Computed values

compound	theory	remark	result
single adatom of Mn at a step of type A (square microfacet) on Ir(111)	RPBE	the same calculation in r2SCAN+rVV10 missed its lab check on barriers	hopping barrier on the upper terrace 0.167 eV; hopping barrier along the step's foot 0.567 eV; barrier for descending the step by a hop, from its upper edge 0.249 eV; Ehrlich-Schwoebel barrier by a hop (descent saddle less terrace saddle) 0.129 eV
a single Al adatom at a B step (with a triangular microfacet) of Rh(111)	r²SCAN+rVV10	this method missed its lab check on barriers; the slab's magnetism may be an artefact	hopping barrier on the upper terrace 0.210 eV; hopping barrier along the step's foot 0.287 eV; barrier for descending the step by a hop, from its upper edge 0.589 eV; Ehrlich-Schwoebel barrier by a hop (descent saddle less terrace saddle) 0.471 eV; barrier for descending the step by exchange, from its upper edge 0.331 eV; Ehrlich-Schwoebel barrier by exchange (descent saddle less terrace saddle) 0.212 eV